Simulation summary

When an O atom (bonded to 1 In, 1 Ga and 2 Zn at 1.81 to 2.44 Å) in amorphous In-Ga-Zn oxide (In:Ga:Zn = 2:2:1) (defect-free, quenched sample 6) is calculated with r²SCAN with semicore states (remark: such values missed their lab check; a learned potential made the glass), the ¹⁷O C_Q is 2.94 MHz.
We ran LAK on r²SCAN geometries on an O atom (bonded to 1 In, 1 Ga and 2 Zn; 2.67 Å from the defect) at an O vacancy holding one H (charge +1; as H on metal; the missing O was bonded to 2 In and 1 Ga; nearest metals In at 2.1 Å, In at 2.4 Å, Zn at 2.6 Å, Ga at 2.7 Å and Zn at 3.1 Å) in amorphous In-Ga-Zn oxide (In:Ga:Zn = 2:1:1) (remark: such values missed their lab check; a learned potential made the glass; the sign means little, as η is near 1) and found that its ¹⁷O C_Q is -0.68 MHz.